DFT results

With DFT (PBE), we obtain for the (11-20) LiCuCl$_2$ surface in P3m1, #156 (5.8 Å film) a mean distance to the nearest neighbour of 2.290 Å, a distance between the film's outermost nuclei of 4.244 Å and a shortest distance between two atoms of 2.263 Å.
Calculations on a V$_{\mathrm{B}}^{×}$ center (next to 5 B and 1 C) in rhombohedral boron carbide (60-atom cell, C-rich) with r2SCAN meta-GGA yield a defect formation energy of 4.48 eV.
Calculations on the (11-20) surface of Ge3Si in R3m (4.0 Å film, hydrogen-capped) with MS2 yield an ionization potential of 5.19 eV.
Calculations on the (0001) corundum-type indium sulfide surface (5.9 Å film) with DFT (PBEsol) yield a surface energy of 0.34 J/m².
With HSE06 hybrid DFT, we obtain for Sc substituting for Mo (site 2 of 3) in WMo3S8 in P1 (1 in 12) a calculated widest gap near the Fermi level of 0.561 eV and a calculated gap between filled and empty levels of 0.000 eV.
With PBE+D3(BJ), we obtain for an atomically thin sheet of 3R-molybdenum diselenide (3 layers) a cleavage energy of 0.57 J/m².
Calculations on the (11-20) surface of RuPt in P-6m2 (8.2 Å film) with r2SCAN meta-GGA yield a work function of 5.01 eV.
Calculations on the (010) Al$_3$P$_2$As surface in Imm2, #44 (5.9 Å film) with HSE06@PBE yield a calculated band gap of 0.88 eV.